Computed values

With r2SCAN+rVV10, we obtain for P3BrCl14 [I4/m] a volume of 25.2 Å³ per atom. With r2SCAN, we obtain for EuOs4B4 [P42/nmc] a computed band gap of 0.00 eV. With r2SCAN, we obtain for LiOH·H2O [Amm2] a density of 1.50 g/cm³, an energy above competing phases of 149 meV/atom and a cohesive energy of 3.59 eV/atom. As measured, LiOH(H2O) (monoclinic, C2/m) has a density of 1.51 g/cm³. Calculations on CaNaAs [Pnma] with HSE06 yield a computed band gap of 1.77 eV.